crystal	system	theory	remark	result
WF6 on the α-cristobalite SiO2(101) facet with 4.9 Si–CH3 moieties per nm²	coverage 0.61 per nm², reacted: split into WCH3F5 (with CH3 from the surface, unbound) and F (on Si), 1 W-F bond opened	rev-vdW-DF2//r²SCAN+rVV10	not checked against measurements; other products may be lower	reaction energy for chemisorption from the gas, with reaction at the surface (negative = exothermic) -0.13 eV
an isolated pair of neutral Zn and Mo atoms	lowest electronic state found, relative to the separate atoms	scalar-relativistic CCSD(T)	not checked against measurements	interaction energy at a separation of 0.7 Å 581.0 eV; interaction energy at a separation of 0.8 Å 339.9 eV; interaction energy at a separation of 0.9 Å 209.6 eV; interaction energy at a separation of 1 Å 133.6 eV; interaction energy at a separation of 1.1 Å 86.69 eV; interaction energy at a separation of 1.2 Å 56.75 eV
free-standing (111) slab of monoclinic (P21/c) ZrO2 with 2 cation layers	with 4 H2O taken up on each face per 49 Å² cell	r²SCAN+rVV10	the same calculation in HSE06 missed its lab check; sensitive to the arrangement of H; the k-mesh can miss a band edge	bulk-referenced ionization potential (average of the two surfaces) 6.45 eV
cleavage of the Sc–N bond by HF in water for the Sc(OH)2(H2O)-NHSc(OH)2(H2O) cluster model of ScN	3 further explicit waters, etchant at 1 mol/L, a path on which the metal first binds the new group	LC-ωPBE-D3(BJ)/SMD//B3LYP-D4	this method missed its lab check; includes the metal's uptake of water; the metal may hold too few waters; forms with a further bridge, which can be much lower, were left out	Gibbs energy change ΔG for forming the prereaction complex from the separated reactants at 25 °C -86.1 kJ/mol; Gibbs free energy of the first transition state (Sc-F bond formation) relative to the separated reactants at 25 °C -43.6 kJ/mol; ΔG of the intermediate vs. separated reactants (bond intact, new ligand other than H2O on the metal, 25 °C) -106.4 kJ/mol; relative Gibbs energy of TS2 (Sc-N cleavage and H transfer, 25 °C, separated reactants = 0) -44.1 kJ/mol; Gibbs energy ΔG of the post-reactive complex relative to the reactants at infinite separation (25 °C) -142.8 kJ/mol
gas-phase ion-pair formation e⁻ + P(tBu) → P⁻ + tBu⁺ + e⁻	-	B2GP-PLYP-D3(BJ)//ωB97X-D3(BJ)	not checked against measurements	0 K thermochemical threshold energy 8.42 eV
gas-phase reaction Si(CH3)3(OCH3) + cyclo[OSiH2OSiH2] → Si(CH3)3(OSiH2OSiH2OCH3)	second reactant: a molecular model of a siloxane ring of two Si; surface modeled: silica	transition-state theory with Eckart tunneling on PW6B95-D3(BJ)//ωB97X-D3(BJ)	not checked against measurements	log10 of the high-pressure-limit rate constant (cm³ molecule⁻¹ s⁻¹) at 100 °C -19.5; log10 of the high-pressure-limit rate constant (cm³ molecule⁻¹ s⁻¹) at 200 °C -18.8; log10 of the high-pressure-limit rate constant (cm³ molecule⁻¹ s⁻¹) at 300 °C -18.3; log10 of the high-pressure-limit rate constant (cm³ molecule⁻¹ s⁻¹) at 400 °C -17.9
t-HfO2 (001) slab in vacuum (P42/nmc, 6 cation layers)	indexed on a 3.6 × 3.6 × 5.2 Å cell, with 2 HCl taken up on each face per 25 Å² cell	r²SCAN+rVV10	not checked against measurements	average cation Bader charge in cation layer 1 from the surface (averaged over both surfaces) 2.62 e; average cation Bader charge in cation layer 2 from the surface (averaged over both surfaces) 2.67 e; average cation Bader charge in cation layer 3 from the surface (averaged over both surfaces) 2.67 e
amorphous In-Ga-Zn-O (In:Ga:Zn = 1:3:6)	O atom (bonded to 1 In and 3 Zn; 3.92 Å from the defect) at interstitial H (charge +1; as a hydroxyl; nearest metals Zn at 2.5 Å, Zn at 2.5 Å, In at 2.7 Å, Ga at 2.9 Å and Zn at 3.0 Å)	HSE06 on r²SCAN geometries	such values missed their lab check; a learned potential made the glass; the structure isn't a minimum in HSE06	electric quadrupole coupling constant C_Q of the O-17 nucleus 2.74 MHz